First-principles data

hydroxylated α-cristobalite SiO$_2$(101) (single silanols, 4.9 OH/nm²), band of the bend of OH bonded to Si (mixed with the Si-O stretch of OH bonded to Si; 3 modes per cell) at the reacting site after the step O-HfCl3* + O → O-HfOCl2* + Cl (earlier: HfCl4 binds at O-H and loses Cl as HCl), computational cell 1.6 nm² in area
functional: r²SCAN+rVV10
remark: not checked against measurements; the product may have lower forms
I$_{IR}$ per cell (E ⊥ surface): 220 km/mol